Calculated properties

According to rev-vdW-DF2, the elementary step HCOOH* ⟶ HCOO* + H* on a Ru(10-15) surface precovered with 4-isopropyltoluene at 0.6 nm⁻² (1.69 nm² cell, cymene: p-cymene) (remark: this method missed its lab check on clean surfaces' barriers; the search may have missed a lower arrangement of the layer; any barrier to entering the layer is left out) has a transition-state energy relative to the gas-phase reactant of -0.84 eV.

According to r2SCAN+rVV10//rev-vdW-DF2, the reaction Mo((CH3)3CN)2(N(CH3)2)2* → Mo((CH3)3CN)2(N(CH3)2)* + N(CH3)2* on Mo(321) precovered with 3.0 N(CH3)2 per nm² (surface cell area 1.67 nm²) (remark: the same calculation in rev-vdW-DF2 missed its lab check on clean surfaces' barriers; any barrier to entering the layer is left out) has a transition-state energy relative to the gas-phase reactant of -0.12 eV.

At the rev-vdW-DF2 level, HCOOH* dissociation to HCO* + OH* on Rh(211) with 1.7 acac/nm² preadsorbed (1.78 nm² cell, acac: acetylacetonate) (remark: this method missed its lab check on clean surfaces' barriers; any barrier to entering the layer is left out) shows a transition-state energy relative to the gas-phase reactant of -0.45 eV.

According to RPBE//rev-vdW-DF2, the reaction Ir(C2H4)2(acac)* → Ir(CH3C(O)CC(CH3)O)(C2H4)2* + H* on Ir(111) precovered with 7.4 O per nm² (1.61 nm² cell, acac: acetylacetonate) has a transition-state energy relative to the gas-phase reactant of 3.06 eV.